NbRuO₄ (space group I4₁md) was studied in r2SCAN, where its Im ε_inter at ħω = 3 eV equals 7.2 and its Im ε_inter at ħω = 5 eV equals 5.7.
Zn₅PtMg₆ (space group P2/m) was studied in r2SCAN, where its Im ε_inter at ħω = 3 eV equals 6.8 and its Im ε_inter at ħω = 5 eV equals 2.7.
Within r2SCAN+rVV10, thallium monotelluride (space group I4/mcm) is found to have an Im ε_inter at ħω = 3 eV of 15 and an Im ε_inter at ħω = 5 eV of 7.2.
Sc₅Se₇ (space group C2/m) was studied in r2SCAN, where its Im ε_inter at ħω = 3 eV equals 10 and its Im ε_inter at ħω = 5 eV equals 8.2.
Within r2SCAN+rVV10, Sn₂AuBaAs (space group Cmcm) is found to have an Im ε_inter at ħω = 0.5 eV of 46, an Im ε_inter at ħω = 0.75 eV of 51, an Im ε_inter at ħω = 1 eV of 43, an Im ε_inter at ħω = 1.25 eV of 28, an Im ε_inter at ħω = 1.5 eV of 21 and an Im ε_inter at ħω = 2 eV of 18.
InAg₄Sc (space group F4̄3m) was studied in r2SCAN, where its Im ε_inter at ħω = 3 eV equals 11 and its Im ε_inter at ħω = 5 eV equals 4.6.
Sr2AgZn6Al (space group C2/m) was studied in r2SCAN, where its Im ε_inter at ħω = 3 eV equals 8.0 and its Im ε_inter at ħω = 5 eV equals 3.8.
Sn₂Au₂Pd (space group C2/c) was studied in r2SCAN, where its Im ε_inter at ħω = 0.5 eV equals 105, its Im ε_inter at ħω = 0.75 eV equals 75, its Im ε_inter at ħω = 1 eV equals 54, its Im ε_inter at ħω = 1.25 eV equals 41, its Im ε_inter at ħω = 1.5 eV equals 36 and its Im ε_inter at ħω = 2 eV equals 24.
Within r2SCAN, Ba2Ir2Ge2B (space group C2/m) is found to have an Im ε_inter at ħω = 0.5 eV of 6.8, an Im ε_inter at ħω = 0.75 eV of 12, an Im ε_inter at ħω = 1 eV of 17, an Im ε_inter at ħω = 1.25 eV of 17, an Im ε_inter at ħω = 1.5 eV of 13 and an Im ε_inter at ħω = 2 eV of 10.
Ir₆RhTi (space group Fm3̄m) was studied in r2SCAN, where its Im ε_inter at ħω = 3 eV equals 23 and its Im ε_inter at ħω = 5 eV equals 8.1.
CuZrP (space group I4/mmm) was studied in r2SCAN, where its Im ε_inter at ħω = 3 eV equals 13 and its Im ε_inter at ħω = 5 eV equals 10.
Within r2SCAN, UAsSe (space group P4/nmm) is found to have an Im ε_inter at ħω = 0.5 eV of 24, an Im ε_inter at ħω = 0.75 eV of 27, an Im ε_inter at ħω = 1 eV of 28, an Im ε_inter at ħω = 1.25 eV of 16, an Im ε_inter at ħω = 1.5 eV of 9.9 and an Im ε_inter at ħω = 2 eV of 4.8.